First-principles data

* La₆Ir₃P [P2₁/m]: r2SCAN meta-GGA bandgap calculated with spin–orbit coupling (SOC) 0.00 eV
* NaSr₂LaTi₄O₁₂ [P4̄2m]: HSE06 hybrid DFT bandgap calculated with spin–orbit coupling (SOC) 3.39 eV
* Cs₄PaNp₃S₁₂ [Im3̄m]: r²SCAN+rVV10 bandgap calculated with spin–orbit coupling (SOC) 0.00 eV
* HfZrO [P3m1]: r2SCAN meta-GGA bandgap calculated with spin–orbit coupling (SOC) 0.00 eV
* NaTe₆ [C2/c]: r²SCAN+rVV10 bandgap calculated with spin–orbit coupling (SOC) 0.00 eV
* La₂Ni₄AgSb₃ [P4̄m2]: r2SCAN meta-GGA bandgap calculated with spin–orbit coupling (SOC) 0.00 eV
* Ba₆Ag₅Bi [Immm]: r2SCAN meta-GGA bandgap calculated with spin–orbit coupling (SOC) 0.00 eV
* CsNaIn2Bi2 [P-3m1]: HSE06 hybrid DFT bandgap calculated with spin–orbit coupling (SOC) 0.00 eV
* LaIrGa₂Al₄ [P4/mmm]: r2SCAN meta-GGA bandgap calculated with spin–orbit coupling (SOC) 0.00 eV
* IrCu [P4/nmm]: r2SCAN meta-GGA bandgap calculated with spin–orbit coupling (SOC) 0.00 eV
* Ta₂Cr₃Si [R3̄m]: r2SCAN meta-GGA bandgap calculated with spin–orbit coupling (SOC) 0.00 eV
* AgCu2GaTe4 [I-42m]: r²SCAN+rVV10 bandgap calculated with spin–orbit coupling (SOC) 0.00 eV
* Mg₂Ir₅B₂As [P4/mbm]: r2SCAN meta-GGA bandgap calculated with spin–orbit coupling (SOC) 0.00 eV
* LaPtAs [P63/mmc]: HSE06 hybrid DFT bandgap calculated with spin–orbit coupling (SOC) 0.00 eV
* CeHg₂In₃Br₆ [C2/m]: r²SCAN+U bandgap calculated with spin–orbit coupling (SOC) 0.00 eV
* Mg₂IrSb [P6₃/mmc]: HSE06 hybrid DFT bandgap calculated with spin–orbit coupling (SOC) 0.00 eV
* HfZr₄N₆ [Cmcm]: r2SCAN meta-GGA bandgap calculated with spin–orbit coupling (SOC) 0.00 eV
* Nb₂CBi₂ [R3̄m]: HSE06 hybrid DFT bandgap calculated with spin–orbit coupling (SOC) 0.00 eV
* TaMoSb [P4/nmm]: r²SCAN+rVV10 bandgap calculated with spin–orbit coupling (SOC) 0.00 eV
* Sr₂Pd₆SnP [R3̄m]: r2SCAN meta-GGA bandgap calculated with spin–orbit coupling (SOC) 0.00 eV
* Pt₅Al₃ [Pbam]: r2SCAN meta-GGA bandgap calculated with spin–orbit coupling (SOC) 0.00 eV
* Ni₆IrZn₂ [C2/m]: r2SCAN meta-GGA bandgap calculated with spin–orbit coupling (SOC) 0.00 eV
* SrPd₄SnP₂ [P4/mmm]: HSE06 hybrid DFT bandgap calculated with spin–orbit coupling (SOC) 0.00 eV
* CrNi₉Sb₂ [P4/mmm]: r2SCAN meta-GGA bandgap calculated with spin–orbit coupling (SOC) 0.00 eV
* Ca₂PdPt₃As₄ [P4̄m2]: r2SCAN meta-GGA bandgap calculated with spin–orbit coupling (SOC) 0.00 eV
* HfTiIr [Imma]: r2SCAN meta-GGA bandgap calculated with spin–orbit coupling (SOC) 0.00 eV
* antiperovskite Y₃TlC [Pm3̄m]: r2SCAN meta-GGA bandgap calculated with spin–orbit coupling (SOC) 0.00 eV
* AgGe₃Te₄ [Imm2]: r²SCAN+rVV10 bandgap calculated with spin–orbit coupling (SOC) 0.00 eV
* V2RhIr [Amm2]: r2SCAN meta-GGA bandgap calculated with spin–orbit coupling (SOC) 0.00 eV
* Ir₂Zn [Cm]: r2SCAN meta-GGA bandgap calculated with spin–orbit coupling (SOC) 0.00 eV
* Hf₂N [R3̄m]: r2SCAN meta-GGA bandgap calculated with spin–orbit coupling (SOC) 0.00 eV
* Au₈InGa₂ [C2/m]: r2SCAN meta-GGA bandgap calculated with spin–orbit coupling (SOC) 0.00 eV